Computed values

Calculations on substitutional Hg on the Ga site in beta-Ga2O3 [No. 12] (charge +1, spin 1, on the Ga site with 6 O at a mean 2.00 Å, about Cs symmetry, nucleus: O with 2 Ga at 1.83 Å and 1 Hg at 2.09 Å, 2.09 Å from the atom with the most spin) with PBEsol on HSE06 geometries yield a Fermi contact hyperfine coupling a_iso of ¹⁷O of -29.8 MHz, an A_dip(¹⁷O) (A∥ = A_iso + 2A_dip) of -13.1 MHz, an e²qQ/h for ¹⁷O of 8.43 MHz and a Voronoi spin population of the atom of 0.161 electrons.